Simulation summary

Ca2PbCl6 (space group P-31m), P-31m order with 33% unlike pairs / DFT-LDA (remark: doubtful: it includes the strain energy of another functional's geometry) / E_form: -2.1 eV atom⁻¹